Relaxed structures from a DFT study of these cases:
- N on Si's site with added H near the interface of SiO2 on Si0.75Ge0.25(001) strained to Si
- N on Si's site near the interface of SiO2 on Si0.75Ge0.25(001) strained to Si

They can include metastable forms and reference structures, such as a clean host or a free molecule. Learned potentials proposed many of the starting structures, and made any amorphous part.

A periodic cell (Ge20H7NO69Si112, charge +2), relaxed in HSE06:
209
Lattice="10.8886 0 0 0 10.8886 0 0.5327 0.1803 30.2467" pbc="T T T"
O 2.834 8.202 0.168
O 8.337 2.729 0.274
Si 4.419 4.136 0.647
Si 1.67 7.114 0.588
Si 3.948 9.33 0.629
Si 1.287 1.279 0.7
Si 9.161 9.113 0.745
Si 7.261 1.583 0.761
Si 9.454 3.793 0.849
Si 7.473 7.385 0.767
Si 2.831 5.436 1.843
Si 5.602 8.216 1.935
Si 2.831 0.043 1.965
Si 8.336 5.536 1.976
Si 0.114 8.215 1.96
Si 5.699 2.783 2.053
Si 8.311 10.864 2.082
Si 0.072 2.618 2.172
Si 4.224 6.791 3.243
Si 4.23 1.411 3.301
Si 1.528 4.082 3.299
Si 1.488 9.558 3.332
Si 7.019 4.159 3.389
Si 9.725 6.817 3.361
Si 6.882 9.563 3.388
Si 9.632 1.288 3.499
Si 2.897 8.184 4.634
Si 2.905 2.775 4.683
Ge 0.17 5.42 4.735
Ge 5.554 5.462 4.724
Si 8.334 8.205 4.685
Ge 5.53 0.035 4.758
Si 8.335 2.765 4.76
Ge 0.14 10.829 4.819
Ge 1.548 1.404 6.104
Ge 6.954 1.414 6.146
Si 4.221 4.084 6.129
Si 9.692 4.069 6.143
Ge 1.57 6.837 6.101
Ge 6.975 6.859 6.103
Si 4.185 9.512 6.106
Si 9.649 9.48 6.177
Si 0.157 2.731 7.508
Si 5.578 2.768 7.521
Si 2.903 5.453 7.511
Si 8.341 5.455 7.465
Si 0.177 8.166 7.512
Si 5.575 8.208 7.487
Si 2.879 10.892 7.483
Si 8.309 10.88 7.512
Si 4.203 1.391 8.828
Si 9.68 1.36 8.844
Si 1.545 4.065 8.842
Si 6.989 4.116 8.832
Si 9.685 6.812 8.825
Si 4.255 6.831 8.863
Si 1.569 9.518 8.862
Si 6.931 9.54 8.867
Si 2.907 2.747 10.232
Si 8.341 2.761 10.177
Ge 11.038 5.425 10.205
Ge 5.612 5.451 10.249
Si 8.317 8.154 10.171
Ge 5.521 10.91 10.233
Ge 11.04 10.854 10.22
Si 2.977 8.228 10.265
Ge 1.579 1.333 11.616
Ge 6.892 1.485 11.565
Si 9.712 4.038 11.593
Si 4.255 4.075 11.637
Ge 1.623 6.765 11.573
Si 9.637 9.466 11.556
Ge 7.022 6.828 11.672
Si 4.3 9.545 11.759
Si 8.301 10.956 12.783
Si 11.115 2.751 12.945
Si 11.014 8.096 12.899
Si 8.305 5.318 13.018
Si 3.014 5.483 13.032
Si 5.568 2.797 13.094
Si 5.787 8.261 13.134
Si 2.852 10.854 13.106
Si 9.586 1.434 14.103
Si 9.976 6.421 14.117
Si 1.645 4.051 14.282
Si 1.369 9.419 14.334
Si 4.228 1.38 14.425
Si 4.334 6.934 14.394
Si 6.945 4.121 14.529
Si 7.201 9.777 14.452
H 9.199 8.484 15.149
Si 10.425 10.554 15.308
N 8.884 9.389 15.527
Si 8.28 2.558 15.681
Si 2.768 8.121 15.7
Si 2.955 2.805 15.813
Ge 11.107 5.265 15.802
Ge 5.773 5.766 15.918
Ge 5.548 10.888 15.872
O 10.867 0.212 16.769
O 2.01 1.931 16.847
Si 10 3.475 16.913
Si 4.134 4.475 17.08
Si 1.782 6.502 17.095
Si 3.908 9.589 17.075
Si 7.188 1.074 17.202
Si 8.46 9.124 17.288
Si 0.493 1.648 17.373
O 2.945 5.478 17.615
H 2.988 10.61 17.637
Ge 6.876 7.311 17.69
O 8.059 10.65 17.702
O 9.788 8.665 18.089
O 4.92 3.818 18.328
H 9.604 3.946 18.252
O 1.008 7.116 18.37
O 6.803 1.987 18.478
Si 5.16 8.581 18.738
O 0.406 1.422 18.942
Si 6.237 3.354 19.144
O 7.408 4.48 19.126
Si 10.513 7.564 19.067
O 9.527 6.276 19.195
Si 7.937 5.988 19.457
O 5.753 9.884 19.537
O 4.509 7.585 19.847
Si 10.872 1.288 20.485
O 10.899 8.222 20.469
O 5.749 3.074 20.629
O 9.261 1.178 20.731
O 7.727 6.285 21.031
O 0.626 10.783 21.007
O 4.535 0.793 21.126
Si 5.533 10.425 21.062
O 0.543 2.615 21.168
O 3.167 2.99 21.284
Si 4.615 2.356 21.538
Si 4.456 7.684 21.477
Si 10.834 9.42 21.558
O 6.963 10.914 21.59
O 1.517 4.968 21.796
O 9.259 9.696 21.825
Si 8.526 0.249 21.856
O 2.953 7.278 21.873
O 4.869 9.199 21.887
Si 1.73 3.353 21.959
O 5.484 6.675 22.185
Si 6.966 6.108 22.464
Si 2.279 6.065 22.705
O 6.93 4.551 22.897
O 0.705 9.028 22.905
O 5.141 2.559 23.047
O 8.715 0.932 23.293
O 3.47 5.248 23.424
O 1.601 2.804 23.46
O 7.652 6.971 23.64
O 1.313 6.674 23.834
Si 6.17 3.498 23.877
H 2.06 3.234 24.188
Si 0.607 8.078 24.204
O 9.962 7.785 24.518
Si 8.079 1.199 24.747
O 7.186 2.544 24.674
O 5.34 4.357 24.962
Si 3.924 5.117 24.959
Si 8.541 7.23 24.973
O 7.178 10.797 25.168
O 1.306 8.777 25.457
O 2.752 4.201 25.605
O 4.054 6.577 25.607
O 9.31 1.458 25.756
O 8.714 5.823 25.763
O 7.904 8.36 25.945
O 5.401 8.861 25.994
H 2.848 10.662 26.115
Si 6.854 9.569 26.181
O 0.736 2.709 26.442
Si 2.12 9.506 26.645
Si 4.505 7.692 26.687
Si 10.126 2.256 26.891
Si 2.014 3.578 26.897
O 9.32 3.625 27.237
Si 8.944 5.204 27.239
O 3.179 8.42 27.261
O 3.091 2.638 27.64
O 5.249 4.199 27.691
O 6.912 10.216 27.669
O 1.614 4.815 27.841
O 5.352 6.881 27.819
O 1.075 10.014 27.774
O 5.367 1.493 27.998
O 10.155 6.04 27.952
O 10.302 1.21 28.124
O 7.57 5.403 28.059
Si 4.552 2.855 28.283
Si 5.994 5.49 28.351
Si 6.148 0.273 28.73
Si 0.564 5.564 28.799
Si 11.002 10.798 28.799
O 9.918 9.755 29.42
O 1.369 6.766 29.523
H 7.733 7.32 29.582
O 5.102 10.238 29.555
O 7.218 0.965 29.716
O 4.418 3.145 29.874
O 10.926 4.497 29.882
H 2.374 2.398 29.976
O 5.774 5.396 29.963
O 0.934 0.369 30.113

A periodic cell (Ge20H7NO69Si112), relaxed in HSE06:
209
Lattice="10.8886 0 0 0 10.8886 0 0.5327 0.1803 30.2467" pbc="T T T"
O 2.842 8.193 0.162
O 8.344 2.719 0.27
Si 1.679 7.106 0.603
Si 3.954 9.319 0.642
Si 1.298 1.275 0.714
Si 4.432 4.134 0.662
Si 7.267 1.577 0.775
Si 7.487 7.379 0.779
Si 9.172 9.109 0.759
Si 9.458 3.782 0.859
Si 2.839 5.428 1.854
Si 5.61 8.207 1.944
Si 2.837 0.031 1.976
Si 8.347 5.526 1.986
Si 0.125 8.207 1.97
Si 5.708 2.777 2.064
Si 8.316 10.857 2.091
Si 0.075 2.608 2.18
Si 4.24 1.4 3.312
Si 1.537 4.069 3.31
Si 4.235 6.781 3.258
Si 1.497 9.546 3.349
Si 7.029 4.15 3.405
Si 9.74 6.803 3.37
Si 6.889 9.553 3.4
Si 9.64 1.278 3.514
Si 2.906 8.171 4.648
Si 2.914 2.761 4.694
Ge 0.182 5.408 4.748
Ge 5.564 5.451 4.739
Si 8.345 8.191 4.688
Si 8.345 2.755 4.773
Ge 0.15 10.819 4.831
Ge 5.54 10.913 4.771
Ge 1.558 1.392 6.12
Si 4.228 4.071 6.143
Ge 1.581 6.823 6.12
Ge 6.992 6.849 6.114
Si 4.196 9.499 6.121
Ge 6.966 1.403 6.162
Si 9.704 4.056 6.159
Si 9.656 9.462 6.183
Si 0.169 2.716 7.524
Si 5.592 2.758 7.533
Si 2.914 5.436 7.527
Si 8.356 5.445 7.481
Si 0.18 8.152 7.524
Si 5.591 8.193 7.495
Si 2.885 10.874 7.497
Si 8.322 10.861 7.518
Si 4.213 1.378 8.836
Si 7.005 4.105 8.848
Si 9.688 1.334 8.853
Si 1.547 4.058 8.862
Si 4.272 6.821 8.871
Si 9.696 6.799 8.852
Si 1.573 9.499 8.877
Si 6.943 9.525 8.882
Si 2.918 2.732 10.236
Si 8.365 2.744 10.181
Ge 11.055 5.414 10.229
Si 8.322 8.147 10.196
Ge 11.041 10.825 10.239
Ge 5.526 10.897 10.245
Ge 5.636 5.448 10.263
Si 2.984 8.199 10.268
Ge 1.583 1.32 11.617
Ge 6.901 1.479 11.57
Si 9.696 4.036 11.606
Si 4.263 4.073 11.637
Ge 1.6 6.805 11.602
Si 9.66 9.433 11.598
Ge 7.045 6.803 11.709
Si 4.297 9.528 11.764
Si 8.307 10.946 12.788
Si 0.243 2.753 12.931
Si 10.954 7.986 12.947
Si 8.399 5.345 13.042
Si 3.014 5.479 13.01
Si 5.573 2.791 13.096
Si 5.809 8.276 13.145
Si 2.835 10.826 13.113
Si 9.6 1.439 14.092
Si 1.649 4.056 14.284
Si 1.312 9.395 14.308
Si 4.226 1.365 14.416
Si 9.631 6.714 14.427
Si 4.326 6.945 14.375
Si 6.972 4.138 14.487
Si 7.215 9.791 14.479
H 9.108 8.482 15.22
Si 10.403 10.561 15.323
N 8.852 9.48 15.57
Si 8.292 2.573 15.669
Ge 11.081 5.29 15.668
Si 2.734 8.115 15.674
Si 2.962 2.806 15.782
Ge 5.777 5.771 15.889
Ge 5.55 10.887 15.868
O 10.868 0.246 16.776
O 2.022 1.952 16.851
Si 10.023 3.529 16.871
Si 4.119 4.495 17.049
Si 1.724 6.469 17.032
Si 3.885 9.581 17.046
Si 7.179 1.1 17.19
Si 0.492 1.693 17.347
Si 8.438 9.188 17.302
O 2.918 5.484 17.585
H 2.978 10.604 17.629
Ge 6.867 7.348 17.656
O 8.019 10.693 17.788
O 9.754 8.717 18.131
H 9.589 3.964 18.214
O 4.881 3.873 18.343
O 0.978 7.124 18.323
O 6.768 2.033 18.454
Si 5.139 8.579 18.711
O 0.412 1.479 18.933
Si 10.499 7.576 19.033
Si 6.207 3.392 19.121
O 7.378 4.515 19.144
O 9.507 6.298 19.198
Si 7.909 6.032 19.427
O 5.715 9.884 19.537
O 4.501 7.588 19.85
Si 10.861 1.296 20.455
O 10.915 8.205 20.456
O 5.731 3.084 20.616
O 9.25 1.179 20.718
O 7.711 6.325 21.02
O 0.613 10.783 20.971
O 4.525 0.795 21.148
Si 5.517 10.421 21.051
O 0.518 2.597 21.207
O 3.149 2.986 21.29
Si 4.608 2.364 21.522
Si 4.45 7.689 21.468
Si 10.83 9.415 21.517
O 6.952 10.904 21.588
Si 8.517 0.24 21.829
O 1.502 4.96 21.802
O 9.255 9.688 21.798
O 2.948 7.277 21.878
O 4.857 9.202 21.897
Si 1.715 3.344 21.964
O 5.469 6.683 22.205
Si 6.963 6.127 22.444
Si 2.267 6.065 22.696
O 6.939 4.566 22.884
O 0.694 9.044 22.883
O 5.132 2.581 23.037
O 8.709 0.911 23.278
O 3.451 5.247 23.429
O 1.603 2.813 23.477
O 7.652 6.976 23.639
O 1.294 6.681 23.82
Si 6.173 3.512 23.852
H 2.083 3.247 24.186
Si 0.603 8.095 24.179
O 9.96 7.812 24.519
O 7.188 2.548 24.647
Si 8.079 1.203 24.726
O 5.351 4.372 24.948
Si 3.93 5.121 24.953
Si 8.542 7.241 24.964
O 7.176 10.81 25.177
O 1.32 8.79 25.428
O 2.772 4.201 25.619
O 4.059 6.584 25.598
O 9.314 1.474 25.731
O 8.731 5.838 25.761
O 7.9 8.366 25.941
O 5.399 8.869 26.003
H 2.853 10.665 26.123
Si 6.854 9.577 26.185
O 0.744 2.71 26.443
Si 2.117 9.506 26.635
Si 4.505 7.692 26.687
Si 10.128 2.256 26.879
Si 2.021 3.578 26.904
O 9.326 3.629 27.222
Si 8.952 5.21 27.235
O 3.172 8.416 27.251
O 3.094 2.635 27.649
O 5.253 4.193 27.686
O 6.916 10.218 27.675
O 1.614 4.816 27.84
O 5.349 6.875 27.814
O 1.059 10.006 27.753
O 5.367 1.486 28
O 7.57 5.402 28.042
O 10.16 6.039 27.956
O 10.293 1.2 28.101
Si 4.558 2.851 28.291
Si 5.996 5.485 28.351
Si 6.15 0.27 28.743
Si 0.567 5.559 28.811
Si 11.003 10.797 28.794
O 9.928 9.758 29.426
O 1.375 6.757 29.53
H 7.752 7.313 29.592
O 5.106 10.229 29.558
O 7.221 0.967 29.719
O 4.433 3.146 29.877
O 10.923 4.481 29.876
H 2.395 2.406 30.006
O 5.782 5.389 29.959
O 0.959 0.385 30.08

A periodic cell (Ge20H7NO69Si112, charge -2), relaxed in HSE06:
209
Lattice="10.8886 0 0 0 10.8886 0 0.5327 0.1803 30.2467" pbc="T T T"
O 2.826 8.207 0.153
O 8.331 2.723 0.262
Si 1.671 7.116 0.611
Si 3.943 9.329 0.638
Si 1.293 1.299 0.724
Si 4.43 4.132 0.664
Si 7.261 1.581 0.788
Si 7.474 7.392 0.779
Si 9.164 9.118 0.761
Si 9.439 3.791 0.863
Si 2.831 5.431 1.851
Si 5.591 8.216 1.938
Si 2.829 0.042 1.973
Si 8.328 5.534 1.984
Si 0.112 8.213 1.975
Si 5.697 2.779 2.072
Si 8.306 10.86 2.102
Si 0.056 2.619 2.183
Si 4.221 1.408 3.319
Si 1.518 4.08 3.31
Si 4.219 6.79 3.258
Si 1.485 9.559 3.348
Si 7.014 4.16 3.41
Si 9.717 6.811 3.372
Si 6.862 9.558 3.399
Si 9.626 1.287 3.524
Si 2.885 8.179 4.649
Si 2.888 2.767 4.694
Ge 5.544 5.459 4.742
Si 8.308 8.192 4.681
Ge 5.516 0.028 4.778
Si 8.324 2.762 4.779
Ge 0.155 5.412 4.75
Ge 0.139 10.827 4.839
Ge 1.539 1.407 6.139
Si 4.196 4.083 6.138
Ge 1.547 6.839 6.116
Ge 6.965 6.855 6.127
Si 4.167 9.506 6.131
Ge 6.939 1.413 6.165
Si 9.678 4.062 6.171
Si 9.614 9.47 6.161
Si 0.139 2.727 7.543
Si 5.552 2.765 7.527
Si 2.881 5.448 7.518
Si 8.321 5.438 7.5
Si 5.564 8.205 7.505
Si 11 8.152 7.502
Si 2.857 10.878 7.517
Si 8.301 10.87 7.512
Si 1.473 9.512 8.844
Si 9.649 1.345 8.867
Si 4.203 1.384 8.854
Si 1.525 4.077 8.87
Si 6.965 4.088 8.858
Si 4.226 6.831 8.866
Si 9.662 6.793 8.869
Si 6.936 9.534 8.881
Si 2.892 2.744 10.24
Si 8.312 2.722 10.211
Si 2.864 8.204 10.2
Si 8.303 8.154 10.214
Ge 11.025 5.412 10.256
Ge 5.597 5.451 10.252
Ge 10.98 10.83 10.269
Ge 5.553 10.924 10.254
Ge 1.527 1.363 11.62
Si 9.644 4.032 11.618
Si 4.243 4.076 11.648
Ge 1.547 6.829 11.632
Si 4.171 9.552 11.61
Ge 6.949 1.417 11.687
Ge 6.971 6.83 11.695
Si 9.599 9.451 11.655
Si 11.03 2.714 12.977
Si 8.37 5.393 13.021
Si 2.961 5.465 13.012
Si 10.923 8.036 12.999
Si 5.586 8.315 12.967
Si 8.187 10.771 13.005
Si 2.876 10.901 13.044
Si 5.571 2.802 13.114
Si 9.612 1.291 14.201
Si 1.442 9.456 14.235
Si 1.579 4.066 14.287
Si 4.304 6.936 14.329
Si 4.209 1.415 14.462
Si 6.999 4.151 14.487
Si 9.527 6.78 14.45
Si 6.99 9.37 14.481
H 9.515 8.631 15.434
Si 10.762 10.608 15.491
Si 2.776 8.157 15.646
Si 8.338 2.577 15.676
Ge 11.049 5.372 15.653
Si 3.029 2.974 15.786
Ge 5.883 5.89 15.843
Ge 5.557 10.854 15.77
N 9.717 9.399 16.093
O 0.513 0.445 16.796
Si 10.057 3.584 16.872
Si 4.182 4.683 17.001
Si 1.7 6.572 17.012
Si 3.944 9.599 17.039
Si 7.181 1.093 17.124
O 2.23 2.353 17.111
Si 0.699 1.913 17.435
Si 8.7 9.271 17.435
O 2.936 5.616 17.559
Ge 7.078 7.416 17.567
H 3.011 10.525 17.736
O 8.093 10.762 17.77
H 9.618 4.008 18.217
O 4.905 4.006 18.305
O 0.938 7.245 18.305
O 6.696 2.046 18.376
Si 5.277 8.562 18.629
O 9.639 8.841 18.725
O 0.476 1.646 19.014
Si 6.207 3.426 19.049
O 7.415 4.509 19.143
Si 10.534 7.575 19.209
O 9.593 6.248 19.288
Si 7.964 6.034 19.396
O 5.802 9.866 19.512
O 4.647 7.546 19.781
Si 10.899 1.264 20.479
O 5.716 3.104 20.552
O 9.287 1.114 20.718
O 11.081 8.037 20.676
O 0.653 10.713 20.901
O 7.738 6.324 21.007
Si 5.569 10.38 21.015
O 4.602 0.772 21.127
O 3.156 2.914 21.298
O 0.518 2.478 21.397
Si 4.505 7.649 21.383
Si 4.647 2.345 21.475
Si 10.915 9.375 21.561
O 7 10.814 21.618
Si 8.565 0.172 21.827
O 1.522 4.887 21.836
O 2.997 7.202 21.761
O 4.858 9.17 21.841
O 9.335 9.638 21.843
Si 1.753 3.274 22.027
O 5.495 6.671 22.203
Si 6.996 6.128 22.416
Si 2.306 6.044 22.641
O 6.981 4.571 22.884
O 5.182 2.577 22.991
O 0.766 9.151 22.982
O 8.743 0.877 23.271
O 3.486 5.256 23.421
O 1.731 2.786 23.561
O 7.671 6.98 23.629
Si 6.204 3.507 23.822
O 1.353 6.711 23.757
H 2.203 3.282 24.232
Si 0.649 8.095 24.186
O 10.004 7.772 24.493
O 7.221 2.545 24.625
Si 8.114 1.202 24.705
O 5.369 4.346 24.932
Si 3.97 5.135 24.939
Si 8.571 7.239 24.941
O 7.209 10.821 25.191
O 1.328 8.7 25.504
O 2.799 4.257 25.641
O 4.121 6.596 25.585
O 9.354 1.484 25.707
O 8.734 5.838 25.754
O 7.953 8.379 25.925
O 5.446 8.871 26.008
H 2.851 10.626 26.1
Si 6.9 9.581 26.188
O 0.774 2.732 26.442
Si 4.555 7.692 26.688
Si 2.14 9.473 26.661
Si 10.159 2.26 26.863
Si 2.052 3.595 26.908
O 9.346 3.627 27.206
Si 8.975 5.208 27.223
O 3.227 8.41 27.27
O 3.13 2.634 27.622
O 5.295 4.186 27.68
O 6.948 10.212 27.684
O 5.396 6.868 27.811
O 1.099 9.997 27.781
O 1.645 4.804 27.88
O 10.194 6.037 27.922
O 5.391 1.479 27.99
O 10.322 1.192 28.074
O 7.606 5.394 28.053
Si 4.588 2.848 28.282
Si 6.03 5.476 28.358
Si 6.164 0.262 28.746
Si 0.576 5.56 28.818
Si 11.02 10.799 28.799
O 9.934 9.769 29.424
O 1.369 6.769 29.53
O 5.105 10.224 29.542
H 7.741 7.33 29.589
O 7.222 0.964 29.727
O 4.443 3.147 29.862
O 10.897 4.493 29.871
H 2.387 2.431 30.012
O 5.796 5.381 29.959
O 0.962 0.408 30.079

A periodic cell (Ge20H7NO69Si112, net moment 2 μB), relaxed in HSE06:
209
Lattice="10.8886 0 0 0 10.8886 0 0.5327 0.1803 30.2467" pbc="T T T"
O 2.815 8.204 0.153
O 8.32 2.723 0.261
Si 1.657 7.113 0.593
Si 3.932 9.327 0.623
Si 1.276 1.291 0.71
Si 4.415 4.129 0.651
Si 9.15 9.113 0.746
Si 7.249 1.578 0.771
Si 9.431 3.791 0.847
Si 7.46 7.388 0.763
Si 2.817 5.431 1.837
Si 5.581 8.213 1.926
Si 2.817 0.041 1.959
Si 8.315 5.533 1.969
Si 0.099 8.211 1.96
Si 5.685 2.777 2.058
Si 8.296 10.859 2.085
Si 0.048 2.622 2.171
Si 4.207 6.788 3.242
Si 4.21 1.406 3.302
Si 1.506 4.083 3.297
Si 1.472 9.558 3.332
Si 7.001 4.158 3.393
Si 9.704 6.811 3.355
Si 6.853 9.559 3.382
Si 9.617 1.286 3.505
Si 2.874 8.179 4.631
Si 2.878 2.768 4.676
Ge 0.143 5.415 4.734
Ge 5.532 5.457 4.724
Si 8.3 8.194 4.668
Ge 5.505 0.027 4.759
Si 8.315 2.762 4.76
Ge 0.127 10.827 4.82
Ge 1.528 1.405 6.115
Ge 6.928 1.411 6.143
Si 4.187 4.08 6.121
Si 9.669 4.063 6.15
Ge 1.538 6.838 6.097
Ge 6.956 6.851 6.106
Si 4.158 9.506 6.11
Si 9.606 9.474 6.149
Si 0.134 2.728 7.518
Si 5.543 2.761 7.507
Si 2.868 5.446 7.499
Si 8.311 5.438 7.477
Si 5.556 8.203 7.482
Si 10.998 8.155 7.485
Si 2.849 10.881 7.492
Si 8.289 10.875 7.496
Si 4.187 1.386 8.832
Si 9.643 1.354 8.844
Si 6.949 4.091 8.836
Si 4.218 6.83 8.84
Si 9.654 6.796 8.84
Si 1.472 9.517 8.824
Si 1.514 4.074 8.853
Si 6.92 9.537 8.858
Si 2.881 2.744 10.224
Si 8.304 2.735 10.187
Ge 5.572 5.441 10.229
Ge 11.008 5.414 10.23
Si 2.867 8.208 10.176
Si 8.292 8.155 10.18
Ge 10.984 10.847 10.236
Ge 5.533 10.919 10.228
Ge 1.52 1.365 11.608
Ge 6.917 1.438 11.635
Si 9.64 4.035 11.603
Si 4.227 4.07 11.638
Ge 1.565 6.804 11.59
Si 9.595 9.46 11.6
Si 4.158 9.559 11.603
Ge 6.961 6.826 11.651
Si 10.996 8.111 12.925
Si 5.536 8.24 12.94
Si 8.239 10.844 12.925
Si 11.024 2.723 12.963
Si 8.295 5.357 12.999
Si 2.945 5.453 13.013
Si 2.861 10.903 13.043
Si 5.564 2.804 13.099
Si 9.611 1.32 14.197
Si 9.778 6.605 14.242
Si 1.563 4.054 14.286
Si 1.441 9.473 14.269
Si 6.803 9.616 14.302
Si 4.196 1.422 14.435
Si 4.278 6.902 14.354
Si 6.961 4.139 14.509
H 9.448 8.555 15.329
Si 10.671 10.568 15.468
Si 8.307 2.568 15.674
Ge 11.068 5.313 15.745
Si 2.76 8.138 15.657
Si 2.988 2.932 15.788
Ge 5.835 5.851 15.874
N 9.527 9.364 15.943
Ge 5.49 10.894 15.851
O 0.334 0.348 16.84
Si 10.017 3.527 16.908
O 2.161 2.209 17.028
Si 4.151 4.621 17.031
Si 7.185 1.086 17.149
Si 1.713 6.564 17.055
Si 3.895 9.576 17.071
Si 0.637 1.82 17.443
Si 8.654 9.226 17.4
O 2.925 5.581 17.581
Ge 7.017 7.392 17.611
H 2.952 10.52 17.724
O 8.089 10.732 17.735
H 9.58 3.974 18.242
O 4.89 3.94 18.308
O 0.946 7.227 18.329
O 6.713 2.027 18.395
O 9.665 8.813 18.618
Si 5.231 8.559 18.669
O 0.474 1.606 19.022
Si 6.2 3.4 19.079
O 7.395 4.501 19.12
Si 10.522 7.566 19.21
O 9.57 6.245 19.257
Si 7.952 6.011 19.415
O 5.771 9.87 19.51
O 4.604 7.54 19.795
Si 10.894 1.255 20.504
O 5.718 3.088 20.572
O 9.28 1.11 20.719
O 11.037 8.049 20.665
O 0.647 10.706 20.921
O 7.718 6.312 21.002
Si 5.552 10.383 21.029
O 4.584 0.772 21.128
O 3.152 2.925 21.292
O 0.517 2.491 21.378
Si 4.477 7.645 21.41
Si 4.631 2.342 21.5
Si 10.898 9.373 21.586
O 6.99 10.816 21.598
Si 8.552 0.177 21.838
O 1.51 4.891 21.84
O 2.97 7.206 21.781
O 4.847 9.167 21.843
O 9.317 9.64 21.845
Si 1.748 3.279 22.032
O 5.482 6.661 22.192
Si 6.979 6.117 22.428
Si 2.29 6.039 22.665
O 6.966 4.558 22.875
O 5.168 2.57 23.009
O 0.757 9.125 22.988
O 8.724 0.887 23.272
O 3.48 5.251 23.423
O 1.725 2.771 23.555
O 7.656 6.975 23.624
Si 6.195 3.503 23.838
O 1.339 6.697 23.782
H 2.189 3.255 24.242
Si 0.631 8.082 24.208
O 9.982 7.764 24.487
O 7.211 2.543 24.637
Si 8.098 1.196 24.716
O 5.366 4.357 24.936
Si 3.957 5.129 24.947
Si 8.553 7.231 24.945
O 7.191 10.812 25.18
O 1.301 8.697 25.522
O 2.791 4.232 25.632
O 4.092 6.589 25.594
O 9.338 1.467 25.716
O 8.712 5.828 25.751
O 7.933 8.371 25.923
O 5.427 8.864 25.999
H 2.834 10.626 26.093
Si 6.88 9.574 26.18
O 0.755 2.724 26.437
Si 4.536 7.691 26.689
Si 2.128 9.476 26.666
Si 10.144 2.255 26.865
Si 2.034 3.586 26.902
O 9.329 3.621 27.209
Si 8.954 5.2 27.221
O 3.214 8.414 27.277
O 3.106 2.628 27.63
O 5.267 4.187 27.681
O 6.931 10.209 27.675
O 5.38 6.87 27.813
O 1.096 10.005 27.795
O 1.628 4.807 27.862
O 10.17 6.034 27.922
O 5.376 1.481 27.985
O 10.31 1.197 28.087
O 7.587 5.386 28.055
Si 4.566 2.845 28.278
Si 6.011 5.475 28.352
Si 6.15 0.262 28.732
Si 0.561 5.559 28.801
Si 11.003 10.797 28.799
O 9.914 9.76 29.414
O 1.354 6.767 29.52
O 5.093 10.226 29.538
H 7.724 7.326 29.575
O 7.209 0.958 29.72
O 4.426 3.138 29.863
O 10.896 4.494 29.868
H 2.366 2.412 29.986
O 5.779 5.381 29.957
O 0.922 0.392 30.105
